DFT results

r²SCAN+rVV10 run on Al₀.₇₅Sc₀.₂₅N, layered hexagonal, buckling suppressed by constraint, B dopant on 8.33% of cation sites, in-plane lattice fixed to that of wurtzite (0001) at -1% biaxial strain, one Al₃₂Sc₁₂B₄N₄₈ special quasirandom structure finished: effective coordination number around Al = 3.5, average bond distance of Al to its bonded neighbors = 1.842 Å, effective coordination number around B = 2.9, average bond distance of B to its bonded neighbors = 1.495 Å, effective coordination number around Sc = 4.2, average bond distance of Sc to its bonded neighbors = 2.047 Å